Simulation summary

Calculations on Gd(OH)S·H$_{2}$O (Cm, #8) with r2SCAN+rVV10 yield a cell volume per atom of 12.2 Å3/atom. With r2SCAN+U+rVV10, we obtain for Ag3FeCl6 (P21/c) a cell volume per atom of 21.1 Å3/atom.